Computed values

tetragonal BiCaRb₂I (P4/nmm), temperature: 300, bands: hse06, carriers: electrons, doping: 19 by strained cells' stresses (r²SCAN) => longitudinal modulus used as AMSET input 21 GPa
ZnGeTeO6 (P312) by r2SCAN => volume 11 Å³ per atom
tetragonal AgCsTe (P4/nmm) by DD-r²SCANH with spin-orbit coupling => theoretical Eg 1.9 eV
cubic ZrHfH₆ (Pm3̄) by r2SCAN => net magnetization 0.0 μB per atom
PbGeO3 (R-3) by r2SCAN => smallest principal effective mass of holes 0.93 m_0, maximum eigenvalue of the hole effective-mass tensor 1.45 m_0, splitting between the top two valence bands at the VBM 0.90 eV, minimum energy separation to the next conduction band for states near the CBM 0.76 eV, minimum energy spacing between the highest and second-highest valence bands near the band edge 0.73 eV
Pb2PoSe (R-3m) by HSE06 => theoretical minimum direct band gap 0.68 eV
triclinic ThK₂Cs₃P₃ (P1̄) by HSE06 => theoretical Eg 1.8 eV
Th3In2 (P4/mbm) by r2SCAN => volume 31 Å³ per atom